Crystal & Symmetry & System & Functional & Remark & Result \\
\hline
ordered Mg0.5Hg0.5S & Cm & under biaxial strain of -1% in the (001) plane & PET-OMat-S (machine-learned potential) & - & volume 24.7 Å³/atom \\
Y2Co5P2 & P4/mmm & - & MS-PBEl & doubtful: it includes the strain energy of another functional's geometry & energy of formation -0.51 eV/atom \\
Ni2Cu3 & P-3m1 & - & MACE-MPA-0 (machine-learned potential) & - & volume 13.1 Å³/atom \\
C6H8B2O4 & P-1 & +2.4% biaxial strain in the (010) plane & LDA & - & mean electron mass 1.63 m_e \\
C10H14O4Pt & P-1 & - & r2SCAN+rVV10 & doubtful & mean electron mass 2.57 m_e \\
AgIn3P2Se2 & P-4m2 & - & MACE-MPA-0 (machine-learned potential) & without LO-TO splitting & top optical phonon 312 cm-1 \\
MgB4 & Pnma & under biaxial strain of +3.6% in the (001) plane & r²SCAN & - & energy relative to the unstrained cell 21.36 meV/atom; mean in-plane stress, positive in tension 10.50 GPa \\
MgGa2GeN4 & Pmm2 & - & RPA@r2SCAN & - & energy relative to the I-42m order 59.68 meV/atom \\